Calculated properties

* InCsO2 (I-42d): r2SCAN electron density-of-states effective mass 0.36 m₀, electron effective density of states (Nc) at 300 K 5.5e+18 per cm³, energy separation between the two lowest conduction bands 3.06 eV, hole eff. mass 4.1 m₀, density-of-states mass md* for holes 4.7 m₀, Nv at 300 K 2.6e+20 per cm³
* Au6AgCa2 (P-3m1): r2SCAN color coordinate L* 84, redness (a*) 2, b* value 13, CIELAB chroma 13